DFT results

crystal	symmetry	theory	average distance from Ta to its 9 nearest neighbors [Å]
tantalum diantimonide	C2/m	GGA-PBEsol	2.913